Computed values

Q: What does PET-OMAD-S (machine-learned potential) give for GeSi$_{7}$C$_{8}$ (F$\bar{4}$3m, #216)?
A: The Voigt–Reuss–Hill shear modulus is 169.4 GPa, the Young's modulus E in the Hill approximation is 399.9 GPa, the elastic tensor component C$_{11}$ is 363.1 GPa, the elastic tensor component C$_{12}$ is 131.1 GPa, the elastic tensor component C$_{44}$ is 218.3 GPa and the Hill-averaged Poisson ratio is 0.180.

Task: estimate the PET-MAD-S 1.6 (machine-learned potential) result for InAl$_{3}$As$_{2}$Sb$_{2}$ (Cm, #8).
Answer: Voigt–Reuss–Hill shear modulus 28.81 GPa, Young's modulus E in the Hill approximation 73.82 GPa, Hill-averaged Poisson ratio 0.281, estimated Vickers hardness (empirical correlation) 4.350 GPa, longitudinal wave speed c$_{L}$ in a polycrystal 4.607 km s⁻¹ and transverse sound velocity v$_{t}$ of the polycrystalline aggregate 2.541 km s⁻¹

Task: estimate the PET-OMat-S (machine-learned potential) result for Ta2WMoP4 (Amm2).
Answer: Voigt–Reuss–Hill shear modulus 125.3 GPa, Young's modulus E in the Hill approximation 312.4 GPa, Hill-averaged Poisson ratio 0.247, longitudinal wave speed c$_{L}$ in a polycrystal 5.976 km s⁻¹, transverse sound velocity v$_{t}$ of the polycrystalline aggregate 3.466 km s⁻¹ and θ$_{D}$^el 461.9 K

Q: What does PET-MAD-S 1.6 (machine-learned potential) give for TaTiGe2Si2 (Amm2)?
A: The Voigt–Reuss–Hill shear modulus is 89.94 GPa, the Young's modulus E in the Hill approximation is 221.9 GPa, the Hill-averaged Poisson ratio is 0.233, the longitudinal wave speed c$_{L}$ in a polycrystal is 5.712 km s⁻¹, the transverse sound velocity v$_{t}$ of the polycrystalline aggregate is 3.369 km s⁻¹ and the θ$_{D}$^el is 450.4 K.

Q: What does HSE06 give for YCu$_{3}$As$_{2}$ (P$\bar{3}$m1, #164)?
A: The Voigt–Reuss–Hill shear modulus is 31.69 GPa, the Young's modulus E in the Hill approximation is 86.01 GPa, the elastic tensor component C$_{11}$ is 196.7 GPa, the elastic tensor component C$_{12}$ is 72.24 GPa, the elastic tensor component C$_{13}$ is 53.55 GPa and the elastic tensor component C$_{33}$ is 159.6 GPa.

Q: What does PET-MAD-S 1.6 (machine-learned potential) give for Cu2AgZn (P4mm)?
A: The Voigt–Reuss–Hill shear modulus is 33.04 GPa, the Young's modulus E in the Hill approximation is 90.01 GPa, the elastic tensor component C$_{11}$ is 154.8 GPa, the elastic tensor component C$_{12}$ is 78.89 GPa, the elastic tensor component C$_{13}$ is 103.3 GPa and the elastic tensor component C$_{33}$ is 110.1 GPa.

Q: What does MACE-MPA-0 (machine-learned potential) give for Ga$_{2}$InB$_{2}$P$_{5}$ (Cm, #8)?
A: The Voigt–Reuss–Hill shear modulus is 40.29 GPa, the Young's modulus E in the Hill approximation is 103.6 GPa, the Hill-averaged Poisson ratio is 0.286, the estimated Vickers hardness (empirical correlation) is 6.084 GPa, the longitudinal wave speed c$_{L}$ in a polycrystal is 5.753 km s⁻¹ and the transverse sound velocity v$_{t}$ of the polycrystalline aggregate is 3.150 km s⁻¹.

Task: estimate the MACE-MPA-0 (machine-learned potential) result for BaHfBi$_{2}$O$_{8}$ (C2/m, #12).
Answer: Voigt–Reuss–Hill shear modulus 27.75 GPa, Young's modulus E in the Hill approximation 70.27 GPa, Hill-averaged Poisson ratio 0.266, longitudinal wave speed c$_{L}$ in a polycrystal 3.481 km s⁻¹, transverse sound velocity v$_{t}$ of the polycrystalline aggregate 1.966 km s⁻¹ and θ$_{D}$^el 255.2 K

Q: What does PET-OMat-S (machine-learned potential) give for Ni$_{2}$CuSn (P6$_{3}$/mmc, #194)?
A: The Voigt–Reuss–Hill shear modulus is 26.12 GPa, the Young's modulus E in the Hill approximation is 73.53 GPa, the elastic tensor component C$_{11}$ is 200.8 GPa, the elastic tensor component C$_{12}$ is 145.4 GPa, the elastic tensor component C$_{13}$ is 66.07 GPa and the elastic tensor component C$_{33}$ is 236.7 GPa.

Q: What does vdW-DF3-opt2 give for Sr6ZrO8 (Fm-3m)?
A: The Voigt–Reuss–Hill shear modulus is 58.32 GPa, the Young's modulus E in the Hill approximation is 144.3 GPa, the elastic tensor component C$_{11}$ is 175.2 GPa, the elastic tensor component C$_{12}$ is 49.66 GPa and the elastic tensor component C$_{44}$ is 55.54 GPa.

Task: estimate the PET-OMat-S (machine-learned potential) result for Ti2Ni2InBi (I-42d).
Answer: Voigt–Reuss–Hill shear modulus 55.62 GPa, Young's modulus E in the Hill approximation 142.1 GPa, elastic tensor component C$_{11}$ 189.1 GPa, elastic tensor component C$_{12}$ 66.93 GPa, elastic tensor component C$_{13}$ 64.96 GPa and elastic tensor component C$_{33}$ 183.6 GPa

Task: estimate the PET-OMAD-S (machine-learned potential) result for Sr2MgPbTe4 (P2/m).
Answer: Voigt–Reuss–Hill shear modulus 21.10 GPa, Young's modulus E in the Hill approximation 53.16 GPa, Hill-averaged Poisson ratio 0.260, longitudinal wave speed c$_{L}$ in a polycrystal 3.354 km s⁻¹, transverse sound velocity v$_{t}$ of the polycrystalline aggregate 1.911 km s⁻¹ and θ$_{D}$^el 197.3 K

Q: What does SevenNet-l3i5 (machine-learned potential) give for BaCaGe$_{4}$S$_{10}$ (P1, #1)?
A: The Voigt–Reuss–Hill shear modulus is 15.40 GPa, the Young's modulus E in the Hill approximation is 39.27 GPa, the Hill-averaged Poisson ratio is 0.275, the longitudinal wave speed c$_{L}$ in a polycrystal is 3.822 km s⁻¹, the transverse sound velocity v$_{t}$ of the polycrystalline aggregate is 2.130 km s⁻¹ and the θ$_{D}$^el is 244.4 K.

Task: estimate the PET-MAD-S 1.6 (machine-learned potential) result for Al$_{6}$PAs$_{5}$ (C222, #21).
Answer: Voigt–Reuss–Hill shear modulus 41.14 GPa, Young's modulus E in the Hill approximation 103.1 GPa, Hill-averaged Poisson ratio 0.253, estimated Vickers hardness (empirical correlation) 6.212 GPa, longitudinal wave speed c$_{L}$ in a polycrystal 5.975 km s⁻¹ and transverse sound velocity v$_{t}$ of the polycrystalline aggregate 3.435 km s⁻¹

Q: What does PET-OMat-S+D3(BJ) (machine-learned potential) give for LiTaOsPb (F-43m)?
A: The Voigt–Reuss–Hill shear modulus is 72.50 GPa, the Young's modulus E in the Hill approximation is 191.4 GPa, the elastic tensor component C$_{11}$ is 242.6 GPa, the elastic tensor component C$_{12}$ is 144.2 GPa, the elastic tensor component C$_{44}$ is 94.03 GPa and the Hill-averaged Poisson ratio is 0.320.

Q: What does SevenNet-0 (machine-learned potential) give for AgGa$_{2}$BiTe$_{2}$ (I$\bar{4}$m2, #119)?
A: The Voigt–Reuss–Hill shear modulus is 10.76 GPa, the Young's modulus E in the Hill approximation is 29.33 GPa, the elastic tensor component C$_{11}$ is 52.47 GPa, the elastic tensor component C$_{12}$ is 23.21 GPa, the elastic tensor component C$_{13}$ is 30.66 GPa and the elastic tensor component C$_{33}$ is 47.17 GPa.

Task: estimate the PET-OMAD-S (machine-learned potential) result for Al$_{2}$BP$_{3}$ (I$\bar{4}$m2, #119).
Answer: Voigt–Reuss–Hill shear modulus 54.63 GPa, Young's modulus E in the Hill approximation 138.9 GPa, elastic tensor component C$_{11}$ 177.1 GPa, elastic tensor component C$_{12}$ 41.11 GPa, elastic tensor component C$_{13}$ 73.81 GPa and elastic tensor component C$_{33}$ 185.1 GPa

Task: estimate the PET-OMat-S (machine-learned potential) result for Sc3ZnAl3Si2 (P-62m).
Answer: Voigt–Reuss–Hill shear modulus 52.00 GPa, Young's modulus E in the Hill approximation 131.3 GPa, elastic tensor component C$_{11}$ 150.8 GPa, elastic tensor component C$_{12}$ 74.15 GPa, elastic tensor component C$_{13}$ 53.91 GPa and elastic tensor component C$_{33}$ 163.0 GPa

Q: What does PBEsol give for MnZrF$_{6}$ (R$\bar{3}$, #148)?
A: The Voigt–Reuss–Hill shear modulus is 22.19 GPa, the Young's modulus E in the Hill approximation is 51.94 GPa, the elastic tensor component C$_{11}$ is 52.71 GPa, the elastic tensor component C$_{12}$ is -1.31 GPa, the elastic tensor component C$_{13}$ is 22.16 GPa and the elastic tensor component C$_{33}$ is 53.43 GPa.

Task: estimate the SevenNet-l3i5 (machine-learned potential) result for InAl$_{5}$As$_{3}$Bi$_{3}$ (P3m1, #156).
Answer: Voigt–Reuss–Hill shear modulus 15.13 GPa, Young's modulus E in the Hill approximation 40.62 GPa, elastic tensor component C$_{11}$ 59.89 GPa, elastic tensor component C$_{12}$ 30.23 GPa, elastic tensor component C$_{13}$ 32.83 GPa and elastic tensor component C$_{33}$ 80.04 GPa

Task: estimate the MACE-MPA-0 (machine-learned potential) result for Hf$_{2}$V$_{2}$CN$_{2}$ (Imm2, #44).
Answer: Voigt–Reuss–Hill shear modulus 106.3 GPa, Young's modulus E in the Hill approximation 273.7 GPa, Hill-averaged Poisson ratio 0.287, longitudinal wave speed c$_{L}$ in a polycrystal 5.984 km s⁻¹, transverse sound velocity v$_{t}$ of the polycrystalline aggregate 3.269 km s⁻¹ and θ$_{D}$^el 475.4 K

Q: What does PET-MAD-S 1.6 (machine-learned potential) give for Nb$_{6}$PtSn (Pm$\bar{3}$, #200)?
A: The Voigt–Reuss–Hill shear modulus is 53.04 GPa, the Young's modulus E in the Hill approximation is 143.3 GPa, the elastic tensor component C$_{11}$ is 264.3 GPa, the elastic tensor component C$_{12}$ is 108.5 GPa, the elastic tensor component C$_{44}$ is 40.82 GPa and the Hill-averaged Poisson ratio is 0.351.

Q: What does PBEsol give for Cd$_{3}$Hg$_{2}$ZnS$_{6}$ (P3m1, #156)?
A: The Voigt–Reuss–Hill shear modulus is 17.95 GPa, the Young's modulus E in the Hill approximation is 49.14 GPa, the elastic tensor component C$_{11}$ is 84.62 GPa, the elastic tensor component C$_{12}$ is 51.16 GPa and the elastic tensor component C$_{13}$ is 46.38 GPa.

Task: estimate the SevenNet-0 (machine-learned potential) result for Ba$_{2}$LiAuAs$_{2}$ (P$\bar{6}$m2, #187).
Answer: Voigt–Reuss–Hill shear modulus 19.13 GPa, Young's modulus E in the Hill approximation 49.80 GPa, elastic tensor component C$_{11}$ 77.91 GPa, elastic tensor component C$_{12}$ 37.64 GPa, elastic tensor component C$_{13}$ 25.25 GPa and elastic tensor component C$_{33}$ 55.02 GPa

Q: What does PET-MAD-S 1.6 (machine-learned potential) give for Cs3LuBrCl5 (P1)?
A: The Voigt–Reuss–Hill shear modulus is 4.60 GPa, the Young's modulus E in the Hill approximation is 12.40 GPa, the Hill-averaged Poisson ratio is 0.346, the longitudinal wave speed c$_{L}$ in a polycrystal is 2.328 km s⁻¹, the transverse sound velocity v$_{t}$ of the polycrystalline aggregate is 1.130 km s⁻¹ and the θ$_{D}$^el is 112.2 K.

Q: What does SevenNet-l3i5 (machine-learned potential) give for KRb2CuO2 (I4/mmm)?
A: The Voigt–Reuss–Hill shear modulus is 8.36 GPa, the Young's modulus E in the Hill approximation is 22.95 GPa, the elastic tensor component C$_{11}$ is 47.75 GPa, the elastic tensor component C$_{12}$ is 11.83 GPa, the elastic tensor component C$_{13}$ is 20.65 GPa and the elastic tensor component C$_{33}$ is 78.48 GPa.

Measurements on SiC (4-layer polytype, P63mc) at ambient pressure find a Young's modulus of 440 GPa (ceramic, mixed 4H/6H, powder with 0.22 wt% O, 3.19 g/cm3). Measurements on SiC (4H, P63mc) at ambient pressure find a C11 of 507 GPa (298 K, Brillouin scattering) and a C13 of 52 GPa (300 K). Measurements on SiC (hexagonal (4H, 6H), P63mc) at ambient pressure find a C12 of 95 GPa (single crystal, one value given for both 4H and 6H). Measurements on SiC (phase not stated) at ambient pressure find a shear modulus of 181 GPa (sublimed, 3.157 g/cm3).
Task: estimate the PBEsol result for 4H-SiC (at 2.5 GPa).
Answer: Voigt–Reuss–Hill shear modulus 188.0 GPa, Young's modulus E in the Hill approximation 444.1 GPa, elastic tensor component C$_{11}$ 510.6 GPa, elastic tensor component C$_{12}$ 123.5 GPa and elastic tensor component C$_{13}$ 65.18 GPa

Task: estimate the EAM (force field) result for WPt$_{8}$ (I4/mmm, #139).
Answer: Voigt–Reuss–Hill shear modulus 49.84 GPa, Young's modulus E in the Hill approximation 140.1 GPa, elastic tensor component C$_{11}$ 331.2 GPa, elastic tensor component C$_{12}$ 189.5 GPa, elastic tensor component C$_{13}$ 223.2 GPa and elastic tensor component C$_{33}$ 286.4 GPa

Q: What does PBEsol give for AlGa2As2Sb (P3m1)?
A: The Voigt–Reuss–Hill shear modulus is 34.05 GPa, the Young's modulus E in the Hill approximation is 86.15 GPa, the elastic tensor component C$_{11}$ is 108.8 GPa, the elastic tensor component C$_{12}$ is 39.47 GPa, the elastic tensor component C$_{13}$ is 31.72 GPa and the elastic tensor component C$_{33}$ is 126.7 GPa.

Q: What does PET-OMAD-S (machine-learned potential) give for InAlSe$_{2}$ (I4/mcm, #140)?
A: The Voigt–Reuss–Hill shear modulus is 22.83 GPa, the Young's modulus E in the Hill approximation is 54.85 GPa, the elastic tensor component C$_{11}$ is 57.53 GPa, the elastic tensor component C$_{12}$ is 18.65 GPa, the elastic tensor component C$_{13}$ is 9.14 GPa and the elastic tensor component C$_{33}$ is 88.78 GPa.

Q: What does PBEsol give for Lu$_{4}$S$_{4}$TeSe (C2/m, #12)?
A: The Voigt–Reuss–Hill shear modulus is 29.77 GPa, the Young's modulus E in the Hill approximation is 75.28 GPa, the Hill-averaged Poisson ratio is 0.264, the longitudinal wave speed c$_{L}$ in a polycrystal is 3.751 km s⁻¹ and the transverse sound velocity v$_{t}$ of the polycrystalline aggregate is 2.123 km s⁻¹.

Q: What does MACE-MPA-0 (machine-learned potential) give for PtCu$_{2}$Al (I$\bar{4}$m2, #119)?
A: The Voigt–Reuss–Hill shear modulus is 51.98 GPa, the Young's modulus E in the Hill approximation is 140.6 GPa, the elastic tensor component C$_{11}$ is 210.3 GPa, the elastic tensor component C$_{12}$ is 122.2 GPa, the elastic tensor component C$_{13}$ is 145.0 GPa and the elastic tensor component C$_{33}$ is 181.7 GPa.